[HSE06 on r²SCAN geometries] excess W atom in non-crystalline HfAl2O5, charge +4, Fermi level at mid-gap, mean over cells' lowest sites (remark: not checked against measurements; a learned potential made the glass): solution energy relative to an isolated W atom = -5.99 eV
[r2SCAN] V2N (divanadium nitride) [P-31m], boron trapped by the vanadium vacancy, B next to 1 N, including the vacancy's formation, B taken from α-rhombohedral B, removed V referred to the pure element (remark: not checked against measurements): E_sol (no ZPE) = 3.07 eV